{"compound": "NiPd7B4", "space_group": "Cm", "method": "BEEF-vdW", "remark": "doubtful: the cell and its end members may not have kept one structure", "E_mix (ref. Pd2B and Ni2B, both Pnnm) [meV per atom]": 32.29}
{"compound": "hexagonal Sc3Sb2Te", "space_group": "P6_3/mmc", "method": "DFT (PBEsol)", "electronic density of states near the Fermi level (within about 0.4 eV) [states/eV per atom]": 0.406}
{"compound": "(11-20)-oriented rhombohedral ZnAl4As4Se surface", "space_group": "R3m", "system": "6.0 Å thick", "method": "MACE-MPA-0+D3(BJ) (machine-learned potential)", "surface energy γ [J m⁻²]": 0.8}
{"compound": "tetragonal YbRu2P2 (ytterbium ruthenium phosphide)", "space_group": "I4/mmm", "system": "neutral P vacancy, 25-atom supercell, referenced to the pure elements", "method": "DFT (PBEsol)", "formation energy E_f [eV]": 4.5}